{"compound": "YAu2Si2", "space_group": "I4/mmm, #139", "system": "germanium dopant on a silicon site (Ge_Si), on 1 of 10 sublattice sites", "method": "r2SCAN", "near-Fermi-level density of states (DOS, window half-width ≈ 0.4 eV) [states/eV per atom]": 0.234}
{"compound": "Ca2Pt3InGa4", "space_group": "P-4m2, #115", "system": "neutral calcium on the gallium site (Ca_Ga) (site 2 of 3), supercell size: 30 atoms", "method": "PBEsol", "near-Fermi-level density of states (DOS, window half-width ≈ 0.4 eV) [states/eV per atom]": 0.441}
{"compound": "Hf4FeIr3", "space_group": "I4/mmm", "system": "neutral Ir vacancy (8-fold site), 32-atom cell", "method": "r2SCAN+rVV10", "near-Fermi-level density of states (DOS, window half-width ≈ 0.4 eV) [states/eV per atom]": 0.548, "near-EF spin polarization [%]": 25.61, "highest spin moment of any atom [Bohr magnetons]": 1.968}
{"compound": "eta-Ti3Cu3O", "system": "selenium dopant on an oxygen site (Se_O), on 1 of 4 sublattice sites", "method": "r2SCAN", "near-Fermi-level density of states (DOS, window half-width ≈ 0.4 eV) [states/eV per atom]": 0.882}
{"compound": "A15 Ti3Ir", "space_group": "Pm-3n, #223", "system": "molybdenum dopant on an iridium site (Mo_Ir), on 1 of 8 sublattice sites", "method": "HSE06", "near-Fermi-level density of states (DOS, window half-width ≈ 0.4 eV) [states/eV per atom]": 0.927}
{"compound": "ordered ScTe0.25Se0.75", "space_group": "Pmmm, #47", "method": "r2SCAN+SOC", "near-Fermi-level density of states (DOS, window half-width ≈ 0.4 eV) [states/eV per atom]": 0.645}
{"compound": "FeRhS4", "space_group": "P21/c, #14", "method": "HSE06", "near-Fermi-level density of states (DOS, window half-width ≈ 0.4 eV) [states/eV per atom]": 0.477}
{"compound": "Pd6Pt2In", "space_group": "Immm", "method": "r2SCAN", "near-Fermi-level density of states (DOS, window half-width ≈ 0.4 eV) [states/eV per atom]": 0.999, "modulus of rigidity (Hill average) [GPa]": 53.13, "Young's modulus E in the Hill approximation [GPa]": 146.0, "mixing enthalpy with respect to I4/mmm Pt8In and I4/mmm Pd8In [meV/atom]": -17.78, "Poisson's ratio (Voigt–Reuss–Hill average)": 0.374, "polycrystalline longitudinal elastic wave velocity vl [km/s]": 4.387}
{"compound": "SrInB2O6", "space_group": "R-3, #148", "system": "cadmium dopant on an indium site (Cd_In), on 1 of 4 sublattice sites", "method": "HSE06", "near-Fermi-level density of states (DOS, window half-width ≈ 0.4 eV) [states/eV per atom]": 0.285}
{"compound": "Zr2Pt12CuAg", "space_group": "I4/mmm, #139", "method": "PBEsol", "near-Fermi-level density of states (DOS, window half-width ≈ 0.4 eV) [states/eV per atom]": 0.790, "mixing enthalpy with respect to P4/mmm ZrPt6Cu and P4/mmm ZrPt6Ag [meV/atom]": 4.154}
{"compound": "Zr2N2Te", "space_group": "P63/mmc", "system": "Cl substituting for Te, 1 in 6", "method": "HSE06", "near-Fermi-level density of states (DOS, window half-width ≈ 0.4 eV) [states/eV per atom]": 0.083}
{"compound": "Mg7In", "space_group": "C2/m, #12", "system": "neutral native indium interstitial (In_i), supercell size: 32 atoms", "method": "PBEsol", "near-Fermi-level density of states (DOS, window half-width ≈ 0.4 eV) [states/eV per atom]": 0.398}
{"compound": "Ni2InTe", "space_group": "Pbcm, #57", "system": "neutral vacant tellurium site (Va_Te), supercell size: 32 atoms", "method": "r2SCAN", "near-Fermi-level density of states (DOS, window half-width ≈ 0.4 eV) [states/eV per atom]": 0.565}
{"compound": "Nb4AuSiC2", "space_group": "P-6m2, #187", "system": "neutral silicon on the carbon site (Si_C), supercell size: 32 atoms", "method": "r2SCAN", "near-Fermi-level density of states (DOS, window half-width ≈ 0.4 eV) [states/eV per atom]": 0.494}
{"compound": "Pt5Ag3", "space_group": "Cm, #8", "system": "aluminum dopant on a platinum site (Al_Pt) (site 1 of 3), on 1 of 20 sublattice sites", "method": "HSE06", "near-Fermi-level density of states (DOS, window half-width ≈ 0.4 eV) [states/eV per atom]": 0.495}
{"compound": "TiTa6W5", "space_group": "Immm", "method": "r2SCAN", "near-Fermi-level density of states (DOS, window half-width ≈ 0.4 eV) [states/eV per atom]": 0.855}
{"compound": "Pd13Cu3", "space_group": "Amm2, #38", "system": "neutral palladium on the copper site (Pd_Cu) (next to 2 Cu and 10 Pd), supercell size: 32 atoms", "method": "r2SCAN", "near-Fermi-level density of states (DOS, window half-width ≈ 0.4 eV) [states/eV per atom]": 1.446}
{"compound": "Au2InSn3", "space_group": "P-6m2, #187", "system": "neutral vacant gold site (Va_Au) (next to 2 Au and 6 Sn), supercell size: 36 atoms", "method": "HSE06", "near-Fermi-level density of states (DOS, window half-width ≈ 0.4 eV) [states/eV per atom]": 0.406}
{"compound": "Sc5Si2Te2", "space_group": "Cmce, #64", "method": "vdW-DF3-opt1", "near-Fermi-level density of states (DOS, window half-width ≈ 0.4 eV) [states/eV per atom]": 0.853}
{"compound": "Si4C3Ge", "space_group": "Pmn21, #31", "system": "arsenic dopant on a carbon site (As_C) (site 1 of 3), on 1 of 12 sublattice sites", "method": "LDA", "near-Fermi-level density of states (DOS, window half-width ≈ 0.4 eV) [states/eV per atom]": 0.143}
{"compound": "Nb2Ir6AlSi3", "space_group": "I4mm, #107", "method": "PBEsol", "near-Fermi-level density of states (DOS, window half-width ≈ 0.4 eV) [states/eV per atom]": 0.455}
{"compound": "Ti3Ir2NiInAl2", "space_group": "Amm2, #38", "method": "r2SCAN", "near-Fermi-level density of states (DOS, window half-width ≈ 0.4 eV) [states/eV per atom]": 0.359}
{"compound": "LaY3Hf3", "space_group": "Amm2", "method": "r2SCAN", "near-Fermi-level density of states (DOS, window half-width ≈ 0.4 eV) [states/eV per atom]": 1.344, "mixing enthalpy with respect to I4/mmm Y4Hf3 and I4/mmm La4Hf3 [meV/atom]": 5.998}
{"compound": "C54 TiSi2", "space_group": "Fddd", "system": "Ag substituting for Si, 1 in 24", "method": "r2SCAN", "near-Fermi-level density of states (DOS, window half-width ≈ 0.4 eV) [states/eV per atom]": 0.410}
{"compound": "CaLa4Ag5", "space_group": "P4/mmm, #123", "system": "neutral silver on the calcium site (Ag_Ca), supercell size: 40 atoms", "method": "PBEsol", "near-Fermi-level density of states (DOS, window half-width ≈ 0.4 eV) [states/eV per atom]": 0.968}
{"compound": "Mg3ZrAu2", "space_group": "Pmc21", "system": "neutral Mg vacancy (next to 5 Au and 8 Mg), 24-atom cell", "method": "PBEsol", "near-Fermi-level density of states (DOS, window half-width ≈ 0.4 eV) [states/eV per atom]": 0.527}
{"compound": "Hf3V2S10", "space_group": "C2/m", "method": "r2SCAN+D3(BJ)", "near-Fermi-level density of states (DOS, window half-width ≈ 0.4 eV) [states/eV per atom]": 0.332, "near-EF spin polarization [%]": 75.89, "highest spin moment of any atom [Bohr magnetons]": 1.094}
{"compound": "Ba2YFe3O8", "space_group": "P4/mmm", "system": "Br substituting for O (site 1 of 3), 12.5% Br", "method": "MS-B86bl", "remark": "not the ground state", "near-Fermi-level density of states (DOS, window half-width ≈ 0.4 eV) [states/eV per atom]": 0.159, "near-EF spin polarization [%]": -55.93, "total spin magnetic moment of the cell [Bohr magnetons]": 13.72, "highest spin moment of any atom [Bohr magnetons]": 3.986}
{"compound": "BaTiBi3", "space_group": "P63/mmc, #194", "system": "strontium dopant on a barium site (Sr_Ba), on 1 of 6 sublattice sites", "method": "r2SCAN+rVV10", "near-Fermi-level density of states (DOS, window half-width ≈ 0.4 eV) [states/eV per atom]": 0.585}
{"compound": "LaIr3Zn2", "space_group": "P6/mmm, #191", "system": "neutral native zinc interstitial (Zn_i), supercell size: 36 atoms", "method": "r2SCAN", "near-Fermi-level density of states (DOS, window half-width ≈ 0.4 eV) [states/eV per atom]": 0.668}
{"compound": "SrZn2", "space_group": "P6/mmm, #191", "method": "PBEsol", "near-Fermi-level density of states (DOS, window half-width ≈ 0.4 eV) [states/eV per atom]": 0.697}
{"compound": "ZrW2MoN2", "space_group": "P4mm, #99", "method": "optB88-vdW", "near-Fermi-level density of states (DOS, window half-width ≈ 0.4 eV) [states/eV per atom]": 0.636}